When the point defect O_i in 4H-SiC in P63mc (4H polytype, -2 charge state, defect concentration 1×10²⁰ cm⁻³, free-carrier scattering neglected, directionally averaged) is calculated with HSE06 (partly with r2SCAN force constants) + T-matrix and Boltzmann transport (remark: the same calculation in r2SCAN missed its lab check on dopants that give free carriers; the defect's scattering is probably a little low), the lattice thermal conductivity at 300 K (with only the defect's force-constant change, as if it had no mass) is 311 W/(m K).